amorphous indium gallium zinc oxide with an atomic ratio of In:Ga:Zn = 1:3:2, Ga atom (bonded to 4 O; 3.19 Å from the defect) at an O vacancy (charge 0; the missing O was bonded to 1 In and 3 Ga; nearest metals Ga at 1.4 Å, Ga at 1.5 Å, Ga at 2.4 Å, In at 2.4 Å and Ga at 3.2 Å) | LAK on r2SCAN geometries (remark: such values missed their lab check; a learned potential made the glass) | ⁷¹Ga QCC (C_Q) 16.0 MHz
clean TiC(100), reaction H2 → H* + H*, 1.21 nm² cell | optB88-vdW//r2SCAN+rVV10 (remark: not checked against measurements) | E(adsorbed products) − E(separated reactants), with the surface annealed -0.74 eV